Calculated properties

Q: What does r2SCAN+rVV10 give for Ga2O(CN2)2 in No. 147?
A: The V/N is 11.3 Å3/atom.

Task: estimate the r2SCAN result for MnIrB in Pnma.
Answer: V/N 11.6 Å3/atom

Task: estimate the r2SCAN+rVV10 result for SrMoAs2 (strontium molybdenum arsenide) in No. 122 (spin-unpolarized).
Answer: V/N 25.4 Å3/atom

Task: estimate the r2SCAN+rVV10 result for RhOSe in No. 14.
Answer: V/N 14.2 Å3/atom

Task: estimate the r2SCAN result for Sc4Fe3CuSn4 intermetallic in No. 6.
Answer: V/N 19.3 Å3/atom

Q: What does r2SCANh give for CaSm2O4 (calcium samarium oxide) in No. 55?
A: The V/N is 14.5 Å3/atom.

Q: What does r2SCAN+rVV10 give for Al2GeTe in No. 122?
A: The V/N is 26.5 Å3/atom.

Q: What does r2SCAN give for Zr2AgB3 (zirconium silver boride) in No. 166?
A: The V/N is 12.7 Å3/atom.

Task: estimate the r2SCAN result for PBrO4 in No. 82.
Answer: V/N 12.6 Å3/atom

Q: What does r2SCAN give for Ca4SnO5 (calcium tin oxide) in No. 11?
A: The V/N is 14.5 Å3/atom.

Task: estimate the r2SCAN result for NiPd3 intermetallic in No. 221.
Answer: V/N 14.0 Å3/atom

Task: estimate the r2SCAN+U result for InVO3 (indium vanadium oxide) in No. 161.
Answer: V/N 11.3 Å3/atom

Task: estimate the r2SCAN+U result for Cu5Co13O24 (copper cobalt oxide) in No. 1.
Answer: V/N 9.5 Å3/atom

Task: estimate the r2SCAN+rVV10 result for ZrO2(NO2) in No. 59.
Answer: V/N 14.0 Å3/atom

Q: What does r2SCAN give for ScHf2N (scandium hafnium nitride) in No. 71?
A: The V/N is 17.5 Å3/atom.

Task: estimate the r2SCAN+rVV10 result for Cu5TeS4 in I-4.
Answer: V/N 18.3 Å3/atom

Q: What does r2SCAN+D4 give for Ge3Sb4 in No. 215?
A: The V/N is 29.1 Å3/atom.

Q: What does r2SCAN+U+rVV10 give for CrRuSbO7 in Pc?
A: The V/N is 10.6 Å3/atom.

Q: What does r2SCAN give for Cs2KMoOF5 in No. 107?
A: The V/N is 19.3 Å3/atom.

Task: estimate the r2SCAN+rVV10 result for Cs2Ag2PaTe4 (cesium silver protactinium telluride) in No. 21.
Answer: V/N 38.2 Å3/atom

Task: estimate the r2SCAN+rVV10 result for Cu3Si2Bi3 in P1.
Answer: V/N 21.8 Å3/atom

Q: What does r2SCAN give for W7Ge3 (tungsten germanide) in No. 164?
A: The V/N is 18.6 Å3/atom.

Task: estimate the r2SCAN result for Ti3MnFe2N (titanium manganese iron nitride) in No. 227.
Answer: V/N 12.3 Å3/atom

Q: What does r2SCAN give for NiGa3O3 (nickel gallium oxide) in No. 176?
A: The V/N is 12.8 Å3/atom.

Task: estimate the r2SCAN result for Mg8GeSi3O16 in No. 115.
Answer: V/N 9.5 Å3/atom

Task: estimate the r2SCAN result for Be2Sb2O7 in P-1.
Answer: V/N 10.2 Å3/atom

Task: estimate the r2SCAN result for VWNi2 in R-3m.
Answer: V/N 12.3 Å3/atom

Q: What does r2SCAN+rVV10 give for HfTaMoSe6 (hafnium tantalum molybdenum selenide) in No. 2?
A: The V/N is 23.0 Å3/atom.

Task: estimate the r2SCAN+rVV10 result for LaSe2F in Imma.
Answer: V/N 25.2 Å3/atom

Task: estimate the r2SCAN result for Zr6Si (zirconium silicide) in No. 125.
Answer: V/N 21.8 Å3/atom

Task: estimate the revTPSS result for Ru3B4 (ruthenium boride) in No. 194.
Answer: V/N 9.4 Å3/atom

Q: What does r2SCAN+rVV10 give for Si14Bi15Se6 in No. 8 (spin-unpolarized)?
A: The V/N is 29.2 Å3/atom.